DFT results

| crystal | system | functional | mean B–N distance (defect B to 3 N neighbours) [Å] |
|---|---|---|---|
| GaN (gallium nitride) | pair made of a substitutional B impurity at the Ga site and a substitutional P impurity at the N site, Cs geometry, charge q = 0 | HSE06 at r2SCAN's lattice | 1.639 |